Computed values

compound, space group, case, theory, remark, result
U2Ir2Sn, P4/mbm, -, MS0, -, density of states within about 0.4 eV of the Fermi level 1.917 states/eV per atom; spin polarisation near the Fermi level 49.83 %; largest spin moment on one atom 0.933 μB
WAl12, Im-3, "Ti substituting for Al, 8.33% Ti", HISS+SOC, -, density of states within about 0.4 eV of the Fermi level 0.332 states/eV per atom
Mn6FeCo, P4/mmm, "Ru_Fe defect, site fraction 1/4", r2SCAN, doubtful: it relaxed to a cell whose proportions differ from the given one's by over 8%, density of states within about 0.4 eV of the Fermi level 0.553 states/eV per atom; spin polarisation near the Fermi level -33.39 %; net spin moment of the cell 35.66 μB; largest spin moment on one atom 3.851 μB
Ta2NbMoB4, Amm2, "He_i⁰ defect, 24-atom supercell", r2SCAN, -, density of states within about 0.4 eV of the Fermi level 0.334 states/eV per atom
Sr2Au3Zn4Sn, P-4m2, -, r2SCAN+D3(BJ)+SOC, -, density of states within about 0.4 eV of the Fermi level 0.408 states/eV per atom
Ba2IrAgN, P4/mmm, "V_N⁰ defect, 30-atom supercell", HSE03, -, density of states within about 0.4 eV of the Fermi level 0.407 states/eV per atom
V6IrNi, Pm-3, -, LDA, -, density of states within about 0.4 eV of the Fermi level 1.046 states/eV per atom
YZr11, P6/mmm, -, PBEsol, -, density of states within about 0.4 eV of the Fermi level 1.261 states/eV per atom
TiPdGe, P31m, "Ta_Ti defect, site fraction 1/9", mBEEF, -, density of states within about 0.4 eV of the Fermi level 0.555 states/eV per atom
TaNb3V2C3, P3m1, "Vac_C⁰ defect (next to 3 Ta and 3 V), 36-atom supercell", PBEsol, -, density of states within about 0.4 eV of the Fermi level 0.672 states/eV per atom
Sc2Pt4AlSi3, P-4m2, "In_Si defect (8-fold site), site fraction 1/12", HSE06, -, density of states within about 0.4 eV of the Fermi level 0.404 states/eV per atom
InAu2Bi, Pm, "neutral Au interstitial, 24-atom cell", r2SCAN, -, density of states within about 0.4 eV of the Fermi level 0.359 states/eV per atom
CrNiP, P-62m, "S_P defect (9-fold site), site fraction 1/9", r2SCAN, -, density of states within about 0.4 eV of the Fermi level 0.318 states/eV per atom; spin polarisation near the Fermi level 33.07 %; net spin moment of the cell 27.64 μB; largest spin moment on one atom 3.057 μB
Sr2Pd3AuGa4, P-4m2, -, rVV10, -, density of states within about 0.4 eV of the Fermi level 0.510 states/eV per atom
CaCo4Cu3O12, Im-3, "Ti_Co defect, site fraction 1/8", TM, -, density of states within about 0.4 eV of the Fermi level 0.483 states/eV per atom; spin polarisation near the Fermi level -13.71 %; net spin moment of the cell 0.945 μB; largest spin moment on one atom 0.143 μB
Ti2Cr2GaS8, Imm2, -, PBEsol, -, density of states within about 0.4 eV of the Fermi level 0.345 states/eV per atom; spin polarisation near the Fermi level -43.51 %; largest spin moment on one atom 2.388 μB